First-principles data

We ran DFT (r2SCAN) on CuSi2P3 in Imm2 and found that its elastic constant (C11) is 193 GPa, its elastic constant (C12) is 39.7 GPa, its elastic constant (C13) is 79.2 GPa, its elastic constant (C22) is 216 GPa, its elastic constant (C23) is 69.1 GPa and its elastic constant (C33) is 165 GPa.